amorphous indium zinc oxide with an atomic In:Zn ratio of 1:2, O atom (bonded to 1 In and 3 Zn; 3.19 Å from the defect) at an O vacancy holding one H (charge +1; as H on metal; the missing O was bonded to 5 Zn; nearest metals Zn at 1.9 Å, Zn at 2.0 Å, Zn at 2.1 Å, Zn at 2.4 Å and Zn at 2.5 Å)
functional: LAK on r2SCAN geometries
remark: such values missed their lab check; a learned potential made the glass
C_Q (e²qQ/h) of ¹⁷O: 1.33 MHz

Mg at the Ir Σ3 (112)[1-10] symmetric tilt GB (fcc), one solute atom per 0.72 nm²
functional: DFT-r2SCAN
remark: only its sign was checked against measurements
Rice-Wang strengthening energy per solute atom (positive = strengthening, negative = embrittling), solute in its most stable site on either fracture surface: -1.23 eV
ΔW_sep (solute at its lowest-energy fracture-surface site): -0.27 J m-2